First-principles data

With PET-MAD-S 1.6 (machine-learned potential), we obtain for the (10-10) facet of ordered Ta₀.₅Nb₀.₅C (R-3m) (5.4 Å thick film) a surface energy γ of 3.55 J/m^2.
Calculations on the (11-20) facet of NbTaHfC₃ (P3m1) (6.4 Å thick film) with MACE-MPA-0 (machine-learned potential) yield a surface energy γ of 2.85 J/m^2.
With PBE, we obtain for the (0 0 1) facet of Pt2Mo-type Ni₂V (11.3 Å thick film) (remark: doubtful: it includes the strain energy of another functional's geometry) a surface energy γ of 2.63 J/m^2.
With revPBE, we obtain for the (11-20) facet of ordered Ga₀.₅Al₀.₅P₀.₅Sb₀.₅ (R3m) (8.2 Å thick film) (remark: doubtful: it includes the strain energy of another functional's geometry) a surface energy γ of 0.37 J/m^2.
With PBE, we obtain for the (1 0 0) facet of PdIrGe (P4/nmm) (9.7 Å thick film) a surface energy γ of 1.35 J/m^2.
In the lab, Au (Fm-3m) shows a mean surface energy of 1.37 J/m². With PBEsol, we obtain for the (1 1 1) facet of Au (gold) (Im-3m) (8.4 Å thick film) a surface energy γ of 1.22 J/m^2.
Calculations on the (1 1 0) facet of WGeSi (I4mm) (11.6 Å thick film) with PBEsol (remark: doubtful: it includes the strain energy of another functional's geometry) yield a surface energy γ of 2.24 J/m^2.
With r2SCAN, we obtain for the (11-20) surface of TaGe2Sb (R3m) (3.7 Å film) (remark: doubtful: it includes the strain energy of another functional's geometry) a surface energy γ of 0.73 J/m^2.
Calculations on the (11-20) surface of ZnSiCS (R3m) (4.9 Å film) with PBEsol yield a surface energy γ of 1.29 J/m^2.
Calculations on the (11-20) facet of NaSbTe₂ (P3m1) (10.4 Å thick film) with PBEsol (remark: doubtful: the cells may differ in a second way, such as a distortion that only some of them made, so their differences needn't come from the stated change) yield a surface energy γ of 0.09 J/m^2.
With PBE, we obtain for the (11-20) surface of BeSnAs2 (R3m) (8.0 Å film) a surface energy γ of 0.58 J/m^2.
With PET-OMAD-S (machine-learned potential), we obtain for the (11-20) facet of ordered Sn₁.₅Ge₀.₅C (P3m1) (5.7 Å thick film) a surface energy γ of 0.61 J/m^2.